Pd3Ag (No. 221), (001)-plane biaxial strain: -2.25%, cell clamped out of plane by HSE06 (remark: without LO-TO splitting) -> maximum zone-center phonon frequency (no LO-TO splitting) 233 cm-1